Simulation summary

According to r2SCAN+U, NiSn(BO₃)₂ [No. 148] has a mean free path at which the normalized cumulative κph reaches 0.5 at 300 K in r²SCAN+U BTE calculations of 66.3 nm and a r2SCAN+U BTE 4ph share of heat-carrying phonon scattering at T = 300 K of 3.3 %.

According to r2SCAN+U, triclinic ferric vanadate has a mean free path at which the normalized cumulative κph reaches 0.5 at 300 K in r²SCAN+U BTE calculations of 40.1 nm and a r2SCAN+U BTE 4ph share of heat-carrying phonon scattering at T = 300 K of 14.6 %.

At the r2SCAN+U level, mullite-type YMn₂O₅ shows a mean free path at which the normalized cumulative κph reaches 0.5 at 300 K in r²SCAN+U BTE calculations of 67.2 nm and a r2SCAN+U BTE 4ph share of heat-carrying phonon scattering at T = 300 K of 3.0 %.

At the r2SCAN+U level, YCr(BO3)2 [R-3] shows a mean free path at which the normalized cumulative κph reaches 0.5 at 300 K in r²SCAN+U BTE calculations of 62.3 nm and a r2SCAN+U BTE 4ph share of heat-carrying phonon scattering at T = 300 K of 4.3 %.